Simulation summary

Compound & System & Theory & Remark & Quadrupole coupling C_Q of ¹⁷O [MHz] & Field-gradient asymmetry η \\
\hline
non-crystalline InGaZnO₄ & O atom (bonded to 3 In and 1 Zn; 3.66 Å from the defect) at interstitial H (charge +1; as a hydroxyl; nearest metals Zn at 2.2 Å, Ga at 2.3 Å, In at 2.4 Å, In at 2.6 Å and Zn at 2.7 Å) & r2SCAN meta-GGA & such values missed their lab check; a learned potential made the glass; the sign means little, as η is near 1 & -1.75 & 0.91 \\